Simulation summary

Task: estimate the r²SCAN + spin-orbit coupling result for conduction electrons in MgBeSi$_2$As$_4$ (No. 82).
Answer: Seebeck coefficient at 900 K and a carrier concentration of 1e+18 cm⁻³ -645 μV/K, Seebeck coefficient at 900 K and a carrier concentration of 1e+19 cm⁻³ -449 μV/K, Seebeck coefficient at 900 K and a carrier concentration of 1e+20 cm⁻³ -266 μV/K and Seebeck coefficient at 900 K and a carrier concentration of 1e+21 cm⁻³ -124 μV/K

Task: estimate the r²SCAN + spin-orbit coupling result for holes in the valence band of N-Nb$_2$O$_5$ (remark: The holes are so heavy that they may hop rather than move in bands, which the calculation assumes).
Answer: Seebeck coefficient at 300 K and a carrier concentration of 1e+18 cm⁻³ 725 μV/K, Seebeck coefficient at 300 K and a carrier concentration of 1e+19 cm⁻³ 526 μV/K, Seebeck coefficient at 300 K and a carrier concentration of 1e+20 cm⁻³ 327 μV/K and Seebeck coefficient at 300 K and a carrier concentration of 1e+21 cm⁻³ 116 μV/K

Q: What does HSE06 + spin-orbit coupling give for conduction electrons in AgCuCdSnSe$_4$ (No. 82)?
A: The Seebeck coefficient at 900 K and a carrier concentration of 1e+18 cm⁻³ is -282 μV/K, the Seebeck coefficient at 900 K and a carrier concentration of 1e+19 cm⁻³ is -172 μV/K and the Seebeck coefficient at 900 K and a carrier concentration of 1e+20 cm⁻³ is -93 μV/K.

Q: What does r²SCAN give for MgRh$_6$As$_4$ (No. 187)?
A: The average on-site force constant of Mg is 35 N/m, the average on-site force constant of Rh is 150 N/m and the average on-site force constant of As is 184 N/m.